Formula, Space group, Theory, Remark, Result
YBiO4, I41/amd, r2SCAN meta-GGA, doubtful, harmonic average of the effective mass of holes over crystal directions 1.263 m0
BaSr, "P-3m1, no. 164", GGA-PBEsol, -, average volume per atom 54.9 Å^3/atom